A sheet of In5GaTe4Se2 was studied in GGA-PBEsol, where its mean distance to the nearest neighbour equals 2.680 Å, its height between the outermost atoms equals 5.706 Å, its lattice constant a equals 4.157 Å, its lattice constant b equals 21.48 Å, its mean distance from Se to its 3 nearest neighbours equals 2.631 Å and its mean distance from Te to its 3 nearest neighbours equals 2.802 Å. Within GGA-PBEsol, the Pb5 S1 Se2 Te2(0 1 0) surface [#160] (film 8.8 angstroms in thickness) is found to have a mean distance to the nearest neighbour of 2.857 Å, a distance between the film's outermost nuclei of 6.997 Å and a shortest distance between two atoms of 2.734 Å. the Ge1 Sc2 Se1 Te3(0 1 0) surface [#44] (film 8.8 angstroms in thickness) was studied in GGA-PBE, where its mean distance to the nearest neighbour equals 2.722 Å, its distance between the film's outermost nuclei equals 6.387 Å and its shortest distance between two atoms equals 2.594 Å. Within GGA-PBEsol, the Se1 Te2 Zn3(11-20) surface [#156] (film 4.2 angstroms in thickness) is found to have a mean distance to the nearest neighbour of 2.468 Å, a distance between the film's outermost nuclei of 2.735 Å and a shortest distance between two atoms of 2.371 Å. the Br1 Co2 P1(11-20) surface [#187] (film 8.0 angstroms in thickness) was studied in GGA-PBEsol, where its mean distance to the nearest neighbour equals 2.203 Å, its distance between the film's outermost nuclei equals 7.941 Å and its shortest distance between two atoms equals 2.121 Å. the 1T-NiTe2(10-10) surface [#164] (film 6.7 angstroms in thickness) was studied in GGA-PBE, where its mean distance to the nearest neighbour equals 2.525 Å, its distance between the film's outermost nuclei equals 5.247 Å and its shortest distance between two atoms equals 2.521 Å. the Nb1 P1 Se1(1 0 0) surface [#71] (film 5.1 angstroms in thickness) was studied in GGA-PBEsol, where its mean distance to the nearest neighbour equals 2.433 Å, its distance between the film's outermost nuclei equals 4.133 Å and its shortest distance between two atoms equals 2.202 Å. A sheet of MgSn3O4 [I4mm] (2 layers) was studied in PBE+D3(BJ), where its mean distance to the nearest neighbour equals 2.086 Å, its height between the outermost atoms equals 6.892 Å and its mean spacing of the layers equals 4.588 Å.